Calculations on an In monomer on Rh(110) with transition-state theory on RPBE with PBEsol's prefactor (remark: the same calculation in r2SCAN+rVV10 missed its lab check on barriers) yield a site-to-site jump frequency per path along the easiest direction at 25 °C of 4.3e+07 s⁻¹, a site-to-site jump frequency per path along the easiest direction at 100 °C of 3.6e+08 s⁻¹, a site-to-site jump frequency per path along the easiest direction at 250 °C of 4.1e+09 s⁻¹ and a site-to-site jump frequency per path along the easiest direction at 400 °C of 1.6e+10 s⁻¹.
Calculations on a Pb monomer on Pt(100) with transition-state theory on RPBE with r²SCAN+rVV10's prefactor (remark: the same calculation in r2SCAN+rVV10 missed its lab check on barriers) yield a site-to-site jump frequency per path along the easiest direction at 25 °C of 1500 s⁻¹, a site-to-site jump frequency per path along the easiest direction at 100 °C of 97000 s⁻¹, a site-to-site jump frequency per path along the easiest direction at 250 °C of 1.1e+07 s⁻¹ and a site-to-site jump frequency per path along the easiest direction at 400 °C of 1.6e+08 s⁻¹.